First-principles data

compound  symmetry  system  method  remark  result
C4H12Br4FeAs  F-43m  external pressure of 2 GPa  HSE06+D3  -  direction-averaged hole mass m_h (harmonic mean) 0.877 mₑ; highest spin magnetic moment among all atomic sites 3.929 Bohr magnetons
AgAuCe2Sn2  P3m1  lattice fixed to that of Ce2AgAuGe2  PBEsol+SOC  -  D(E) averaged from about 0.2 eV below to about 0.2 eV above E_F 2.725 states/eV per atom; highest spin magnetic moment among all atomic sites 0.663 Bohr magnetons; maximum absolute m_orb over all atomic sites 0.604 Bohr magnetons
C10H22Cl4Se2Sn  C2/c  external pressure of 1 GPa  HSE06+D3  -  longest Cl bond length in the first coordination shell 3.280 angstrom; ΔV/V_0 -8.943 %
C2Mn4PtTa  Immm  -  PBEsol  -  calculated band gap 0.00 eV
Ac2NOCl  P3m1  -  PBEsol  -  bulk modulus B_0 65 GPa
C4H6  C2/m  (001) in-plane biaxial strain of -2.25%  rVV10  -  mean atomic volume 8.7 Å^3/atom
FeGe2Mn4N2V  I422  -  PBEsol  doubtful  E_form -0.38 eV per atom
AgPd4NiSn2  Amm2  -  r2SCAN  doubtful: it includes the strain energy of another functional's geometry  E_form -0.30 eV per atom